Calculated properties

RuH* + H* → Ru* + H2* on RuAl(110) (mixed Al/Ru termination)
functional: RPBE//rev-vdW-DF2
remark: the path's real top is probably higher; only an estimate, as no saddle converged
activation barrier from the separately adsorbed reactants: 0.83 eV

amorphous Ga-Zn oxide (Ga:Zn = 2:1), Ga atom (bonded to 5 O at 1.87 to 2.14 Å), defect-free, quenched sample 5
functional: LAK on r2SCAN geometries
remark: such values missed their lab check; a learned potential made the glass
quadrupole coupling C_Q of ⁷¹Ga: 13.1 MHz

gaseous ScEt2(OH), name: diethyl(hydroxo)scandium
functional: ωB97M-V without VV10//ωB97X-D3(BJ)
dipole moment: 1.67 D

H_i defect in amorphous In-Ti oxide, cation ratio In:Ti = 5:1, number of atoms: 155, sample index: 4
functional: HSE06 (relaxed in HSE06)
remark: a learned potential made the glass; the activation energy is too high, to judge by measurements on In-Ga-Zn oxides
long-range migration barrier from the deepest site (charge +1): 1.11 eV

nitrogen vacancy with an added fluorine atom near the interface of Al2SiO5 deposited on GaN(0001), 1.5 Å deep in GaN, interface 1, Ga-face (0001) GaN/Al2SiO5
functional: DFT-r2SCAN
remark: one site in one model; a metastable level in HSE06; its depth differs with its charge; the same calculation in HSE06 missed its lab check
transition level above valence band of GaN (+1/0): 1.24 eV

Al3Ir (space group P6_3/mmc), complex of one Al atom on an Ir site and one Ir vacancy
functional: DFT-PBEsol
remark: the same calculation in r2SCAN missed its lab check on diffusion in compounds; its lowest form is Al vacancy plus 2 × Al on Ir's site; a lower path may exist; may depend on the cell's size; may not be converged with the cell's size; the crystal distorts easily, so it may depend on the cell
migration barrier (in the basal plane): 3.41 eV
migration barrier counted from the lowest metastable state on its path (in the basal plane): 2.93 eV
saddle-point energy relative to the unreconstructed defect (in the basal plane): 3.13 eV
migration barrier (along c): 3.41 eV
migration barrier counted from the lowest metastable state on its path (along c): 2.93 eV
saddle-point energy relative to the unreconstructed defect (along c): 3.13 eV

initially bare Si0.5Ge0.5(100), with buckled dimers (p(2×2)), after adsorbing 9.8 O per nm², removal of one surface atom as GeO(g), 1.23 nm² cell
functional: HSE06//r2SCAN+rVV10
remark: not checked against measurements; a rebuilt layer, which a real surface needn't reach; an upper bound; one random arrangement of the alloy
removal energy (at the easiest site found, with any ligands taken from the surface): 5.88 eV

cubic STO, Gd_Sr, under the most favourable growth conditions for the dopant, Δμ_Gd = -2.57 eV and Δμ_Sr = -2.26 eV relative to the elemental phases
functional: r2SCAN with HSE06 band edges + a hydrogenic model with r2SCAN's band mass
remark: the guest's 4f shell is frozen; not checked against measurements
formation energy with Fermi level at valence band top (charge 0): -0.03 eV

reaction CH4* → CH3* + H* on Si-terminated MnP-type RhSi(011) (axes b < a < c) precovered with 8.8 CH3 per nm², A = 1.58 nm²
functional: harmonic transition-state theory on RPBE//rev-vdW-DF2
remark: the layer has a lower arrangement that the search missed; the barrier may be too high, as the path starts above the reactants' lowest state; counts from the reactant's rearranged layer; the top may be too high, as its layer is in a higher form than the reactant's; the search may have missed a lower arrangement of the layer; the barrier may be too low, as DFT didn't follow the whole path
log10 of the reaction probability per collision from the gas (300 °C, if the layer doesn't block it): -26.6

non-crystalline WO3, reaction W-O + H2S → W-SH + H-O of one molecule with one W-O bond, attack at the W of one WO5 unit, 2.02 Å bond taken as typical, leaving O shared by 2 W with a bridging angle of 170°
functional: r2SCAN+rVV10
remark: barely checked against measurements; a learned potential made the glass; its cells are open ones, with large voids; probably about 0.2 eV too low, to judge by coupled cluster on molecules; the search is unsure in glasses with a metal; the attacked bond doesn't fully break
transition-state energy (relative to the free gas and the empty glass): 0.38 eV

alpha-Al2O3 (space group R-3c), Ca on Al's site next to interstitial H, charge +2, spin 1, about C1 symmetry, nucleus: O with 4 Al at 1.87 to 2.19 Å and 1 O at 2.15 Å, with the most spin
functional: DFT-HSE06
isotropic ¹⁷O hyperfine coupling a: -28.5 MHz
axial ¹⁷O hyperfine coupling b (A∥ = a + 2b): -43.2 MHz
quadrupole coupling eQVzz/h of ¹⁷O: -9.13 MHz
field-gradient asymmetry η: 0.36
net spin on the atom (in its Voronoi cell): 0.528 electrons
net s spin on the atom (in its PAW sphere): 0.011 electrons

α-cristobalite SiO2 (101) with a trimethylsiloxy grafting density of 2.4 nm⁻² and a surface OH density of 2.4 nm⁻², C atom (in a molecule with no bond to the surface; bonded to 3 H and C) of intact adsorbed BuPO3H2, adsorbed at a surface density of 0.61 × 10¹⁴ per cm²
functional: r2SCAN on r2SCAN+rVV10 geometries
remark: one of several forms of this termination
Bader charge of C (ground state): 0.07 e
Bader charge of C (with the core hole, counting its charge): -1.09 e
adsorbate's gain of Bader electrons with the core hole (which overstates the charge transfer): 0.05